Simulation summary

cubic aluminum (Al) in Fm-3m, cubic, open [11-2] step on the (111) surface, no reconstruction, monolayer-high; LDA on rescaled PBEsol geometries (remark: not checked against measurements; not resolved from the numerical error); step-step repulsion strength A (energy per length A/w² at step spacing w): 37 meV Å
beta-magnesium silver antimonide, r²SCAN geometry; r2SCAN meta-GGA; ρ₀λ product along a (constant mean free path approximation): 68.4 ×10⁻¹⁶ Ω m²; ρ₀λ product along c (constant mean free path approximation): 76.6 ×10⁻¹⁶ Ω m²; resistivity times electron mean free path (same λ for all states, from the directional mean of the conductivity): 71.0 ×10⁻¹⁶ Ω m²
reaction SiClOC(CH3)(CHC(CH3)(O))* → acac* + SiCl* on Ni/Si-terminated NiSi(010) (axes b < a < c), acac: acetylacetonate; harmonic transition-state theory on r2SCAN+rVV10//rev-vdW-DF2 (remark: the same calculation in rev-vdW-DF2 missed its lab check on barriers); log10(k1/s⁻¹), forward step, T = 200 °C: 8.5; log10(k1/s⁻¹), forward step, T = 300 °C: 9.4; log10(k1/s⁻¹), forward step, T = 400 °C: 10.0; log10(k_rev/s⁻¹) at 300 °C, per site at unit coverages: 6.0
polar o-Hf0.5Zr0.5O2 with 6.25% of the cations replaced by Gd and 1.56% of the O sites left vacant as compensation, (001) film, -2% biaxial strain, Hf15Zr15Gd2O63 SQS cell, homogeneous polarization switching via the tetragonal phase; r2SCAN meta-GGA (remark: the same calculation in r2SCAN+rVV10 missed its lab check; real films switch at far lower fields); ideal coercive field from the steepest point of the switching energy profile, forward: 10.8 MV/cm; intrinsic coercive field for backward switching, from the steepest slope of the energy path: 6.5 MV/cm
SiH2Cl2 adsorbed on W(110); detailed balance with unit sticking on rev-vdW-DF2 (remark: this method missed its lab check on binding energies; some starts fell apart, so it may be short-lived); log10(kd/s⁻¹) for desorption at 200 °C: -11.9; log10(kd/s⁻¹) for desorption at 300 °C: -6.9; log10(kd/s⁻¹) for desorption at 400 °C: -3.4
α-cristobalite SiO2(101) with 4.9 single silanols per nm², reaction O-H* + O-AlCl2* → (O)2AlCl* + HCl (later ligand exchange; following O-H* + AlCl3 → O-AlCl2* + HCl; the grafted Al is bonded to one O and one OH of the surface), 1.63 nm² cell; ωB97M-V//r2SCAN+rVV10 (remark: not checked against measurements); overall reaction energy, products separated: 1.43 eV; ΔE_rxn (separated products, best site found): 1.32 eV; energy of reaction to the adsorbed products (desorption not included): 1.22 eV; ΔE_des of the gaseous product: 0.21 eV
Si in Fd-3m, (311) surface, 18.0 Å slab, with a stepped cut in a cell of 7.69 × 13.33 Å at 73°, on one of the slab's two faces, for the Si atom 1.10 Å below the outermost atom; r2SCAN meta-GGA; q_Bader: 0.26 e; shortest Si-Si interatomic distance: 2.375 Å
gas-phase dissociative electron attachment e⁻ + SiMe3(OMe) → SiMe3⁻ + OCH3; B2GP-PLYP-D3(BJ)//ωB97X-D3(BJ) (remark: not checked against measurements); 0 K thermochemical limit for the reaction: 4.25 eV
cubic indium arsenide (InAs) in F-43m, cubic, γ-line for a rigid shift of 1/2[1-10] on the (111) plane, shuffle-set slip, εzz = −3% (z along the slip-plane normal), with the work term for the corresponding constant stress; LDA on r2SCAN geometries (remark: not checked against measurements); unstable stacking fault energy γ_usf with relaxation only normal to the slip plane: 754 mJ/m²
monoclinic hafnium oxide, ruthenium at the hafnium position, charge -1, spin 1/2, about C1 symmetry, nucleus: O with 3 Hf at 2.13 to 2.23 Å and 1 Ru at 2.23 Å, 2.23 Å from the atom with the most spin; r2SCAN on HSE06 geometries (remark: in a test radical the isotropic part was over 25% off the all-electron value); isotropic ¹⁷O HFCC: -8.51 MHz; anisotropic ¹⁷O hyperfine coupling constant b (A∥ = a + 2b): -2.60 MHz
amorphous ternary oxide containing indium and gallium in a mole ratio of 1 to 1, O atom (bonded to 3 Ga at 1.83 to 1.94 Å), pristine structure from quench run 2; HSE06 on r2SCAN geometries (remark: such values missed their lab check; a learned potential made the glass); C_Q(¹⁷O): 5.59 MHz
cubic IrAl in Pm-3m, cubic, N atoms randomly occupying interstitial sites, defect-to-lattice-site ratio 2.8:100, DFT site search used to set the initial position; DFT (PBEsol) (remark: the interstitials may not be on their most stable site; many interstitials left their starting site); crystal density: 13.4 g/cm3; volume change relative to the perfect crystal with the same number of lattice sites (uncertainty at least 0.5 percentage points): 2.2 %